Computed values

Task: estimate the r²SCAN result for the recoil ejection of Br from the surface of hydroxylated α-Al2O3(0001), with 15.3 bridging OH per nm², then modified (OH replaced by Br: 0.7 per nm²) (primary knock-on atom Br in the topmost position, 1 Br–Al bond to the slab, directed along the normal toward vacuum, 1.37 nm² cell, 0 K).
Answer: d(Br–Al) for the bond to the surface before the kick 2.96 Å, net atomic charge from Bader analysis of the Br atom about to be kicked -0.77 e and mean Bader charge on the bonded Al neighbors before the kick 2.47 e